Calculated properties

AsLaSrTe [R3m], at T = 600 K by r2SCAN+rVV10 -> intragrain lattice thermal conductivity along a for a grain size of 100 nm 2.6 W/(m K), intragrain lattice thermal conductivity along b for a grain size of 100 nm 2.6 W/(m K), single-grain lattice thermal conductivity κ_l (c axis, 100 nm grain) 2.2 W/(m K)
IrO₆Y₃ [R3̄], at T = 300 K by r²SCAN -> intragrain lattice thermal conductivity along a for a grain size of 100 nm 5.4 W/(m K), intragrain lattice thermal conductivity along b for a grain size of 100 nm 5.4 W/(m K), single-grain lattice thermal conductivity κ_l (c axis, 100 nm grain) 4.0 W/(m K)
N₆ScW₂Y [C2/c], at T = 300 K by r²SCAN -> intragrain lattice thermal conductivity along a for a grain size of 100 nm 4.4 W/(m K), intragrain lattice thermal conductivity along b for a grain size of 100 nm 3.2 W/(m K), single-grain lattice thermal conductivity κ_l (c axis, 100 nm grain) 6.2 W/(m K)
ZnMnAl4Se8 [C2], at 600 K by r²SCAN -> intragrain lattice thermal conductivity along a for a grain size of 100 nm 2.0 W/(m K), intragrain lattice thermal conductivity along b for a grain size of 100 nm 2.4 W/(m K), single-grain lattice thermal conductivity κ_l (c axis, 100 nm grain) 1.9 W/(m K)